compound, symmetry, functional, result
MnFeO3, C2, PBE+U, atomic volume 10.6 Å³/atom
Ca4In2Te5, R-3m, HSE06, theoretical band gap 0.45 eV